Simulation summary

Formula  Space group  System  Functional  Remark  Result
corundum (aluminium oxide)  -  ruthenium interstitial ($\mathrm{Ru_{i}}$), in its lowest form at each charge  DD-r2SCAN  the supercell may bias an open shell's anisotropy; not checked against measurements  slope of defect formation energy vs. (001) biaxial tensile strain, charge state +1, Fermi level at VBM -277 meV/%; lowest slope of formation energy vs. tensile strain among defect orientations, uniaxial stress along [100], charge +1, Fermi level at the valence band maximum -121 meV/%; maximum strain derivative of the defect formation energy over orientations, uniaxial tension along [100], charge state +1, Fermi level at the VBM -80 meV/%
amorphous SiO$_2$ with 4.1 OH per 100 Å² of surface  -  reaction O-H* + HfI4 → O-HfI3* + HI at a full inhibitor layer of (dimethylamino)trimethylsilane (bound by SiMe3(NMe2) + H* → SiC3H9* + C2H7N; 2.8 per nm²), 1.45 nm² cell  optB88-vdW//r2SCAN+rVV10  not checked against measurements; one patch of a glass that a learned potential made; the slab has a lower form  reaction energy to the adsorbed products, relative to the separated reactants 1.10 eV; overall energy change of reaction from isolated reactants to isolated products 1.02 eV
polar orthorhombic hafnium dioxide  Pca2$_1$, #29  hydrogen interstitial ($\mathrm{H_{i}}$), charge -1, C1 symmetry  DFT (r2SCAN)  -  ⟨d(H–Hf)⟩ (defect H, 2 neighbors, 96-site cell, 1 k-point) 1.964 angstrom; net μ$_{spin}$ 0 μB
reaction Ir(MeCp)(cod)(g) + 4/11 (CH3)3CNH2(g) → Ir(s) + 1.886 cod(g) + 4/11 HCN(g)  -  cod: 1,5-cyclooctadiene  optB88-vdW//rev-vdW-DF2  this method missed its lab check, putting depositions too far uphill  reaction energy from total electronic energies 0.72 eV; Gibbs free energy of reaction at 200 °C and 1 bar partial pressure of each gas -0.04 eV; Gibbs free energy of reaction at 300 °C and 1 bar partial pressure of each gas -0.19 eV; Gibbs free energy of reaction at 400 °C and 1 bar partial pressure of each gas -0.35 eV
the gas-phase ligand exchange Ta(CH3)3Cl2 + Si2H6 → TaH(CH3)2Cl2 + CH3SiH2SiH3  -  -  transition-state theory with Eckart tunneling on r2SCAN-D4//ωB97X-D3(BJ)  not checked against measurements  log₁₀ of the rate coefficient in cm³ molecule⁻¹ s⁻¹ at 100 °C in the high-pressure limit -31.5; log₁₀ of the rate coefficient in cm³ molecule⁻¹ s⁻¹ at 200 °C in the high-pressure limit -28.1; log₁₀ of the rate coefficient in cm³ molecule⁻¹ s⁻¹ at 300 °C in the high-pressure limit -25.8; log₁₀ of the rate coefficient in cm³ molecule⁻¹ s⁻¹ at 400 °C in the high-pressure limit -24.2
gaseous Zn(CF3)  -  name: (trifluoromethyl)zinc  ωB97M-V//ωB97X-D3(BJ)  not checked against measurements  ionisation energy (vertical) 8.49 eV; AIE 8.20 eV; electron affinity (vertical) 1.53 eV; adiabatic electron affinity EA_ad 1.79 eV; anion vertical electron detachment energy (VEDE) 2.14 eV
SiCl$_4$ adsorbed on the Ru(0001) surface  -  -  detailed balance with unit sticking on rev-vdW-DF2  this method missed its lab check on binding energies  log10 of the thermal desorption rate constant k$_{des}$ in s⁻¹ at 200 °C 10.0; log10 of the thermal desorption rate constant k$_{des}$ in s⁻¹ at 300 °C 10.9; log10 of the thermal desorption rate constant k$_{des}$ in s⁻¹ at 400 °C 11.6
N$_2$H$_4$* → 2 NH$_2$* on NH-precovered Rh(111) (7.9 NH/nm²)  -  1.01 nm² cell  RPBE//rev-vdW-DF2  the layer rearranges into a higher form than its reference, and a lower one may exist; the barrier may be too high, as the path starts above the reactants' lowest state  reverse barrier referenced to the products adsorbed separately 0.96 eV